DFT results

| Compound | Symmetry | System | Theory | Result |
|---|---|---|---|---|
| rhombohedral TaFeBiNaO₆ | No. 146 | - | HSE06, on the structure from r2SCAN+U, of the electrons alone, at long wavelengths | refr. index 2.240; refractive index anisotropy (Δn) 0.054 |
| Ca4CrTiV2O12 | P-1 | - | r2SCAN+U | frequency of the lowest-lying optical mode -72 cm-1 |
| cubic Cr₃Ni₂TlCsO₁₂ | No. 198 | - | r2SCAN+U | E_form -1.65 eV per atom |
| tetragonal MgAgSb (magnesium silver antimonide) | No. 120 | temperature: 900, bands: hse06, carriers: holes, doping: 19 | perturbation theory (r2SCAN) | electronic contribution to the dielectric constant as entered in AMSET 20.5 |
| tetragonal NbMoO₄ (niobium molybdenum oxide) | No. 113 | - | r2SCAN+U | calculated density 5.83 g/cm³; energy relative to competing phases -51 meV atom⁻¹ |
| tetragonal TiW₄Si₃ (titanium tungsten silicide) | No. 140 | - | r2SCAN | pressure coefficient of the highest zone-center phonon frequency 2.60 cm⁻¹ per GPa; Grüneisen parameter γ of the highest Γ-point mode 1.30; pressure coefficient of the highest-frequency Raman mode 2.96 cm⁻¹ per GPa; γ_min for Γ-point modes with ω > 50 cm⁻¹ 1.14; bulk modulus B under hydrostatic conditions 255 GPa; highest Γ-point phonon frequency without LO–TO splitting 508 cm-1 |
| cubic intermetallic Ca₂MgZn | No. 225 | - | r2SCAN | E_form -0.11 eV per atom |
| orthorhombic Cs₃VSe₄ (cesium vanadium selenide) | No. 62 | - | r2SCAN | average volume per atom 38.6 Å^3/atom |